| Compound | Space group | Theory | E_f [eV atom⁻¹] |
|---|---|---|---|
| Rb₂LaF₆ | P6̄2m, #189 | r2SCAN | -3.28 |